Simulation summary

La2Ni2O5 (space group C2/c) / r2SCAN+U / maximum spin moment within an atomic sphere 1.62 μB / mean spin-splitting energy over the uppermost 1 eV of the occupied bands 0.023 eV / splitting between spin-up and spin-down bands averaged over the bottom 1 eV of empty states 0.032 eV / relative energy of the lowest-lying non-altermagnetic spin structure (lowest altermagnet taken as zero) 9.9 meV per magnetic atom
Ti3VZn2 (space group P4/mmm, tetragonal) / r²SCAN / maximum spin moment within an atomic sphere 1.91 μB
C4H4MnN8O2 (space group P21/c, monoclinic) / r2SCAN+rVV10 / maximum spin moment within an atomic sphere 3.99 μB / relative energy of the lowest-lying non-altermagnetic spin structure (lowest altermagnet taken as zero) -16 meV per magnetic atom
PbBiCu4FeS6 (space group Pmc21, orthorhombic) / r²SCAN / maximum spin moment within an atomic sphere 3.25 μB / relative energy of the lowest-lying non-altermagnetic spin structure (lowest altermagnet taken as zero) -161 meV per magnetic atom